LAK on r2SCAN geometries run on amorphous indium-zinc oxide (1:3 In:Zn), O atom (bonded to 1 In and 3 Zn; 3.84 Å from the defect) at an O vacancy (charge +2; the missing O was bonded to 1 In and 3 Zn; nearest metals Zn at 2.1 Å, In at 2.2 Å, Zn at 2.3 Å, Zn at 2.4 Å and In at 3.4 Å) (remark: such values missed their lab check; a learned potential made the glass; includes a lasting rearrangement of the glass) finished: ¹⁷O quadrupole coupling C_Q (eQV_zz/h) = -2.70 MHz
HSE06 on r2SCAN+rVV10 geometries run on (111)-oriented SrTiO3/SrSnO3 perovskite superlattice, 2/2 cation-layer stacking, stress-free (remark: not checked against measurements) finished: relative energy ΔE referenced to 0.5 perovskite SrTiO3 and 0.5 perovskite SrSnO3 = 57.2 meV per formula unit
ωB97M-V//ωB97X-D3(BJ) run on gas-phase dissociation Ti(iPr)Cl3⁻ → Ti(iPr)Cl2⁻ (rearranged) + Cl (remark: not checked against measurements) finished: energy change on dissociation at 0 K = 4.99 eV
r2SCAN+rVV10 run on rutile-type TiO2 with 2 substitutional Y on the Ti sublattice and 2 interstitial Li per 8-formula-unit cell, lowest arrangement found, stress-free, space group Ima2 (remark: not checked against measurements) finished: average Ti bond length = 1.918 Å, shortest Ti bond length = 1.770 Å, effective coordination number (ECoN) of Ti = 4.9, maximum Ti displacement from the ideal position = 0.46 Å, average Y bond length = 2.240 Å, shortest Y bond length = 2.206 Å
DFT-r2SCAN run on β-N4Si3, H in an interstitial position next to Mg incorporated on the Si sublattice (H_i–Mg_Si), charge -1, atom: Mg with 4 N at 1.91 to 2.03 Å, part of the defect finished: ground-state Bader charge of Mg = 1.61 e
DFT-PBEsol run on monoclinic (P21/c) ZrO2 with Al on 6.25% of the cation sites, compensating vacancies on 1.56% of the O sites and uncompensated vacancies on 1.56% of the O sites, stress-free, one quasi-random Zr30Al2O62 cell (remark: not checked against measurements) finished: one third of the trace of the static dielectric tensor at fixed strain = 19.9, ⟨ε∞⟩ = 5.46, lowest principal static κ at fixed strain = 16.5, median principal value of the static relative permittivity tensor, constant strain = 20.5, highest principal static k value at fixed strain = 22.7
DFT-r2SCAN run on Al (Fm-3m), free-standing [111] nanowire (d = 1.58 nm), periodic cell of 85 atoms, current parallel to the wire at 300 K, weighted by atomic-sphere projections finished: fraction of the ballistic conductance carried by undercoordinated atoms = 63.0 %
ωB97M-V//ωB97X-D3(BJ) run on gas-phase dissociation SiMeF3 → SiF3 + CH3 (remark: not checked against measurements) finished: bond strength (BDE, 0 K) = 4.44 eV
rev-vdW-DF2 run on cyclo[CH(SiH)CHCHCHCH](ads) → C5H5(ads) + SiH(ads) over Si-terminated NbSi2 (10-12) (remark: not checked against measurements) finished: ΔE of reaction with adsorbates at infinite separation = -0.12 eV
ωB97M-V//ωB97X-D3(BJ) run on the gas-phase dissociative ionization e⁻ + CF3CF=CHF → CHFCFCF2⁺ + F + 2 e⁻, parent molecule: (Z)-1,2,3,3,3-pentafluoropropene finished: thermochemical threshold at 0 K = 12.92 eV
ωB97X-D3(BJ) run on gaseous GeMeCl⁺, doublet, cation of: chloro(methyl)germanium finished: distance between Ge and C = 1.973 Å, distance between Ge and Cl = 2.068 Å, angle C-Ge-Cl = 115 deg
r2SCAN+rVV10 run on free-standing (011) slab of polar orthorhombic (Pca21) Hf0.5Zr0.5O2 with 4 cation layers, polar axis c, Hf and Zr in alternate planes, 1×2 cell, with 1 × (O²⁻ added on the positive face and O²⁻ taken off on the negative face) per 75 Å² cell, faces named by its polarization as cut (remark: not checked against measurements; the film left that phase as it relaxed, and what it became depends on the search) finished: excess stress per surface in the direction of the 5.25 Å cell edge (positive values tensile) = -2.34 N/m, excess in-plane normal force per unit width per face perpendicular to the 5.25 Å cell edge (positive in tension) = 3.24 N/m, magnitude of the excess shear stress per face along the 5.25 Å cell edge = 0.08 N/m